DFT results

ordered Cu2Te2.5Se0.5 in Pmmn, (010) slab by r²SCAN => surface energy 0.25 J/m2
Hf2N2Te in P42/nmc by r²SCAN => compression modulus 126 GPa
TaZr3N4 in Pm-3m by r2SCAN+rVV10 => heat of formation -1.77 eV per atom
AgKSe in P63/mmc, neutral V_Ag center, silver chemical potential at its upper limit by r²SCAN => E_form 0.25 eV
MgSrSbI in P3m1 by r²SCAN => computed band gap 2.08 eV
Co2As2TeSe in P21, (001) surface, no spin by r2SCAN+rVV10 => surface energy 1.12 J/m2
Ni34Zn12N11 in Cmmm by r²SCAN => ρ_calc 8.24 g/cm^3, E_compound − E_competing phases 3 meV atom⁻¹, energy of cohesion 4.18 eV per atom, electronic DOS g(E_F) 0.52 per eV per atom
ordered Sn0.1Ge0.9 in I-4 by r²SCAN => ρ_calc 5.36 g/cm^3, E_compound − E_competing phases 17 meV atom⁻¹, energy of cohesion 3.80 eV per atom
ZnHfN2 in R-3m by r²SCAN => total magnetic moment per atom 0.00 μB/atom
ZrGa2Se4 in R3m by HSE06 => heat of formation -0.92 eV per atom
K8Zn4Ge4O17 in P21 by r²SCAN => atomic volume 15.1 Å3/atom
Al3YC3 in Pbca by r²SCAN => total magnetic moment per atom 0.00 μB/atom
antifluorite Li2S in Fm-3m by TDDFT on the F centre (PBE0, in an embedded cluster) => average TD-DFT excitation energy of the F-center absorption band 2.96 eV, TD-DFT energy of the lowest component of the F-centre absorption band 2.96 eV, TD-DFT splitting of the F-centre absorption band 0.00 eV
HoVO4 in I41/a by r²SCAN => heat of formation -3.30 eV per atom
ZnCuHf2Ge2 in Pmc21 by r²SCAN => computed band gap 0.00 eV
ordered Ba0.5Sr0.5Sc3TiOs3Sb in Pmm2 by r²SCAN => ρ_calc 8.62 g/cm^3, E_compound − E_competing phases 15 meV atom⁻¹, energy of cohesion 5.78 eV per atom, electronic DOS g(E_F) 0.43 per eV per atom
Ga7HfSb8 in F-43m by r2SCAN+rVV10 => heat of formation -0.10 eV per atom
Ru2BaSb2 in I4/mmm by r2SCAN+rVV10 => compression modulus 67 GPa
Au in R-3 by r2SCAN+rVV10 => total magnetic moment per atom 0.00 μB/atom
Sn3O4 in P21/c by r²SCAN => compression modulus 33 GPa
Cs6C32Te9 in Pmm2 by r2SCAN+rVV10 => atomic volume 21.1 Å3/atom
MoW2Te4 in P-1 by r2SCAN+rVV10 => compression modulus 43 GPa
chalcopyrite BeCN2 in I-42d by r²SCAN => r2SCAN electronic dielectric constant 4.59
Be3In2Si6O18 in P6/mcc by r²SCAN => atomic volume 12.7 Å3/atom